DFT results

- ZrGeO4, (001)-oriented film, approximately 11 Å thick, with S on the outermost O sites: DFT-PBE calculated E_g (direct) 1.553 eV